Computed values

Ge1 Sc3 Se2 (Immm, No. 71), uniaxially strained by +3% along [100]
functional: DFT-LDA
atomic volume: 19.6 Å^3/atom

tungsten(IV) telluride (WTe2) (R3m, No. 160)
functional: DFT-LDA
atomic volume: 24.1 Å^3/atom